Calculated properties

We ran r2SCAN on the recoil ejection of Ga from the surface of reconstructed adsorbate-free β-Ga₂O₃(010) (kick 50° from the outward normal at a random open azimuth to the Ga atom, which has 4 Ga-O bonds to the surface and lies 0.29 Å below the highest atom, 1.37 nm² cell at 0 K) and found that its mean length of its Ga-O bonds to the surface (before the kick) is 1.88 Å, its Bader charge of the kicked Ga (before the kick) is 1.83 e and its mean Bader charge of the O bonded to it (before the kick) is -1.23 e.
When aqueous H₂O₂ oxidation, with HCl participating, of the Ge–Si bond in a cluster mimicking SiGe (GeH(SiH₃)₂-SiH₃) (3 further explicit waters, etchant at 1 mol/L, its parts already together, one-step oxidation) is calculated with ωB97M-V/C-PCM//B3LYP-D4 (remark: this method missed its lab check), the Gibbs energy of the reactant complex relative to the separated reactants (25 °C) is 43.1 kJ/mol, the Gibbs energy of the transition state relative to the separated reactants (Ge-O forms, Si-O forms, Ge-Si breaks, O-O breaks and 2 H transfers, 25 °C) is 151.5 kJ/mol and the Gibbs energy of the product complex relative to the separated reactants (25 °C) is -423.4 kJ/mol.
When gaseous Pt(NH2)(acac)⁺ (doublet, cation of: (acetylacetonato)(amido)platinum) is calculated with ωB97X-D3(BJ), the Pt-N distance is 1.903 Å, the shortest Pt-O distance (center to ligand) is 1.929 Å, the longest Pt-O distance (center to ligand) is 1.949 Å, the smallest N-Pt-O angle is 87 degrees, the largest N-Pt-O angle is 177 degrees and the O-Pt-O angle is 97 degrees.
When an In atom (neighbours O at 2.11, 2.20, 2.20, 2.26, 2.31 and 2.34 Å; nearest metal Zn at 3.20 Å; 4.17 Å from the defect) at an O vacancy with one H 2.9 Å away (charge 0; as H on metal; the missing O was bonded to 3 In; the metals nearest to the vacant site are In at 2.1 Å, In at 2.5 Å, In at 2.6 Å, Ga at 2.7 Å and Ga at 3.1 Å) in amorphous In-Ga-Zn oxide (In:Ga:Zn = 2:1:3) is calculated with LAK on r²SCAN geometries (remark: a learned potential made the glass; the structure isn't a minimum in HSE06; it may ionize in a larger cell; this form is never the stable one in HSE06), the net s spin on the atom (in its PAW sphere) is 0.005 electrons, the net p spin on the atom (in its PAW sphere) is 0.002 electrons and the net d spin on the atom (in its PAW sphere) is 0.000 electrons.
We ran HSE06 on r²SCAN+rVV10 geometries on Ga-doped polar orthorhombic Hf₀.₅Zr₀.₅O₂ (Pca2₁) with Ga on 12.5% of cation sites and charge-compensating vacancies on 3.12% of O sites (clamped to the polar phase's (001) plane at +2% biaxial strain, in its own lowest orientation, one quasi-random Hf14Zr14Ga4O62 cell) (remark: not checked against measurements; the polar phase is strongly distorted) and found that its highest filled level relative to the polar Pca21 film's (aligned at the anions) is -0.05 eV and its lowest empty level relative to the polar Pca21 film's (aligned at the anions) is -0.01 eV.
When a gain peak (mostly the C-H stretch of CH bonded to two C and Ru; the lower in wavenumber of 2 such) in the infrared difference spectrum (after less before, reacting groups only, field normal to the surface, 20 cm-1 line width) of the step RuCp2 → Ru(C5H5)* + C5H5* on clean Ru(0001) (1.0 nm² cell) is calculated with r²SCAN+rVV10 (remark: such values missed their lab check in r2SCAN+rVV10; the product may have lower forms), the harmonic wavenumber is 3164 cm-1.
When aqueous-phase scission of the Si-N linkage of the cluster Si(NH₂)(OH)₂-NHSiH₃ (model for Si3N4) by HO₂⁻, keeping the anion's O-O bond unbroken (3 further explicit waters, etchant at 1 mol/L, associative path) is calculated with ωB97M-V/C-PCM//B3LYP-D4 (remark: this method missed its lab check; a deeper minimum may come first, from which it would be higher; ωB97M-V's Si-N barriers are far below those from measured etch rates), the Gibbs energy barrier at 25 °C (largest rise from the reactants or any minimum reached first) is 43.1 kJ/mol and the log10 of the Eyring rate per bond in s⁻¹ (25 °C, 1 mol/L of etchant) is 5.2.
When an intermediate of the gas-phase ligand exchange Rh(acac)(cod) + SiCl4 → Rh(cod)Cl + SiCl3OC(CH3)(CHC(CH3)(O)) (singlet, with both the old and the new bonds; acac: acetylacetonate, cod: 1,5-cyclooctadiene) is calculated with ωB97X-D3(BJ), the entropy at 298 K and 1 bar relative to the separated reactants is -177.9 J/(mol K) and the total Hirshfeld charge on the first reactant's atoms is 0.30 e.
When the reaction Hf-O + HBr → Hf-Br + H-O of one molecule with one Hf-O bond in amorphous-phase Hf₂Si₂O₅N₂ (at one 2.05 Å bond picked for a low transition state, with the attacked Hf bonded to 4 O and 1 N, and the leaving O to 1 Si and 1 Hf at an angle of 139° to the bond, in the product) is calculated with r²SCAN+rVV10 (remark: a learned potential made the glass; other bonds change too; the molecule splits at another bond first; the attacked bond doesn't fully break), the Bader charge of the attacked Hf is 2.58 e, the Bader charge of the leaving O is -1.48 e, the Bader charge of the molecule's Br is -0.69 e and the Bader charge of the transferred H is 0.68 e.
When the Be-Ga pair (BeSi–GaSi) in 4H-carborundum (4H polytype, charge 0, spin 1/2, on the hexagonal site of Si and the hexagonal site of Si, about C1 symmetry, nucleus: Be with 3 C at 1.78 to 1.89 Å, part of the defect, 1.89 Å from the atom with the most spin) is calculated with r²SCAN on HSE06 geometries (remark: not fully relaxed; probably depends on the cell's size), the isotropic ⁹Be hyperfine coupling a is 1.33 MHz, the axial ⁹Be hyperfine coupling b (A∥ = a + 2b) is -0.72 MHz, the quadrupole coupling eQVzz/h of ⁹Be is 1.23 MHz and the net spin on the atom (in its Voronoi cell) is 0.023 electrons.
When the reaction SbH3(g) → SbH2* + H* (dissociative adsorption; SbH2 goes to the Al atom and H to the As atom) at two bonded surface atoms (bare Al and bare As) on pristine (110) facet of AlAs (1.36 nm² cell) is calculated with r²SCAN+rVV10, the zero-point correction to the activation barrier (from the adsorbed state) is -0.08 eV, the zero-point correction to the transition-state energy (relative to the separated reactants) is -0.02 eV, the zero-point correction to the adsorption energy before reaction is 0.06 eV and the zero-point correction to the reaction energy (from the separated reactants to the product) is 0.03 eV.
We ran r2SCAN on the Ag-Si pair (AgZn–SiZn) in wurtzite zinc monoxide in P6₃mc, #186 (charge +1, C1 symmetry, atom: the defect's Si, with 4 O as neighbours) and found that its on-site force constant (stiffest axis, with all other atoms held) is 44.3 eV/Å², its on-site force constant (middle axis, with all other atoms held) is 37.9 eV/Å² and its on-site force constant (softest axis, with all other atoms held) is 37.3 eV/Å².
We ran transition-state theory with Eckart tunneling on r²SCAN-D4//ωB97X-D3(BJ) on the gas-phase oxidative addition Ru(tmm)(CO)2 + H2S → RuH(tmm)(SH)(CO)2 (tmm: trimethylenemethane) (remark: the same calculation in ωB97M-V missed its lab check on rates; needs a change of spin, so may be far slower; may be far slower at low pressure; a path in another spin may be far faster) and found that its log10 of the rate constant in cm³ molecule⁻¹ s⁻¹ (100 °C, triplet path, high-pressure limit) is -25.5, its log10 of the rate constant in cm³ molecule⁻¹ s⁻¹ (200 °C, triplet path, high-pressure limit) is -22.7, its log10 of the rate constant in cm³ molecule⁻¹ s⁻¹ (300 °C, triplet path, high-pressure limit) is -20.8 and its log10 of the rate constant in cm³ molecule⁻¹ s⁻¹ (400 °C, triplet path, high-pressure limit) is -19.5.
When an N atom (bonded to 1 H at 1.01 Å and 2 Si at 1.71 to 1.75 Å; 5.1 Å from the defect's centre; 2.9 Å into the amorphous Si3N4 from the other interface) at an N vacancy (charge 0; spin moment 1 μB; 5.8 Å into the amorphous Si3N4 from the interface) in a stack of SiO₂/Si₃N₄ stack is calculated with HSE06 (remark: one small model of the interface; atoms move off their sites; a lower structure may be missing), the intrinsic-atomic-orbital (IAO) charge of N (ground state) is -1.03 e.
We ran RPBE on interfacial Cr at coincident Ru(0001)/TaN(0001) (WC type, Ta-terminated) (one solute atom per 1.01 nm², matched at 16:13 surface cells, rotated by 13.9°, TaN strained by 2.2% and 2.2%) (remark: the same calculation in r2SCAN missed its lab check; an idealized interface, with no sites tried inside the TaN; the conductor would break within itself first) and found that its Rice-Wang change in the work of separation per solute atom (negative if embrittling) (solute on the Ru fracture surface) is -0.36 eV.
We ran binary-encounter-Bethe (BEB) theory on G0W0 levels//ωB97X-D3(BJ) on gaseous ZrMe(OMe) (name: methoxo(methyl)zirconium) (remark: not checked against measurements; a ground state's spin is unsure) and found that its total electron-impact ionization cross section at 8 eV is 0.750 Å², its total electron-impact ionization cross section at 10 eV is 1.71 Å², its total electron-impact ionization cross section at 12 eV is 2.86 Å², its total electron-impact ionization cross section at 15 eV is 4.73 Å², its total electron-impact ionization cross section at 20 eV is 7.83 Å² and its total electron-impact ionization cross section at 30 eV is 11.7 Å².